DFT results

With DFT-PBEsol, we obtain for monoclinic Ag₃InBi₂O₆ (silver indium bismuth oxide) (C2/m) (remark: doubtful) a directionally averaged hole effective mass (harmonic mean) of 1.516 mₑ. With PBEsol+D3(BJ), we obtain for tetragonal Al₄SbAs₂P (P4̄2m) a directionally averaged hole effective mass (harmonic mean) of 0.207 mₑ. Calculations on monoclinic Na₂TaNbO₆ (sodium tantalum niobium oxide) (C2) with DFT-PBE yield a directionally averaged hole effective mass (harmonic mean) of 2.485 mₑ. With DFT-PBEsol, we obtain for rhombohedral Cd₃ZnTeS₃ (R3m) a directionally averaged hole effective mass (harmonic mean) of 0.240 mₑ, a Voigt–Reuss–Hill shear modulus of 18.29 GPa, a polycrystalline Young's modulus (Hill) of 49.67 GPa, an ω_max(Γ) of the simulation cell of 275.1 cm⁻¹, an alloy formation enthalpy from the P4̄3m parent compounds Cd₃ZnTe₄ and Cd₃ZnS₄ of 33.63 meV/atom and a Hill-averaged Poisson ratio of 0.358. With PBE+D3(BJ), we obtain for a 2D sheet of rhombohedral moly disulfide (2 layers) a directionally averaged hole effective mass (harmonic mean) of 0.980 mₑ. Calculations on a sheet of PtS2 (P-3m1) (2 layers) with PBE+D3(BJ) yield a directionally averaged hole effective mass (harmonic mean) of 0.499 mₑ. Calculations on a sheet of In5GaTe2Se4 with DFT-PBEsol yield a directionally averaged hole effective mass (harmonic mean) of 0.232 mₑ. Calculations on tetragonal Sr₂HfTiO₆ (strontium hafnium titanium oxide) (I4/m) with DFT-PBE (remark: doubtful) yield a directionally averaged hole effective mass (harmonic mean) of 1.660 mₑ. With WC, we obtain for rhombohedral Sc₂GaAlO₆ (scandium gallium aluminum oxide) (R3) (remark: doubtful) a directionally averaged hole effective mass (harmonic mean) of 1.294 mₑ. Calculations on monoclinic HfGe₂SiO₈ (Pm) with r2SCAN+rVV10 yield a directionally averaged hole effective mass (harmonic mean) of 1.527 mₑ. Calculations on a 2D sheet of monoclinic antimony oxysulfide (C2/m) (2 layers) with r2SCAN+D3(BJ) (remark: doubtful) yield a directionally averaged hole effective mass (harmonic mean) of 1.240 mₑ. Calculations on monoclinic ordered In₀.₇₅Ga₀.₂₅Te (Pm) with r2SCAN+rVV10 yield a directionally averaged hole effective mass (harmonic mean) of 0.177 mₑ. With RPBE, we obtain for trigonal ScInGaN₃ (scandium indium gallium nitride) (P3m1) a directionally averaged hole effective mass (harmonic mean) of 0.678 mₑ. With r2SCAN+rVV10, we obtain for W2S3Te (Pmc21) a directionally averaged hole effective mass (harmonic mean) of 0.865 mₑ. Calculations on a 2D sheet of monoclinic BiSbSeTe₂ (P2/m) (1 layer) with PBE+D3(BJ) yield a directionally averaged hole effective mass (harmonic mean) of 0.256 mₑ. With mBJ, we obtain for monoclinic YSc₃Al₂N₆ (yttrium scandium aluminum nitride) (Pm) a directionally averaged hole effective mass (harmonic mean) of 0.727 mₑ.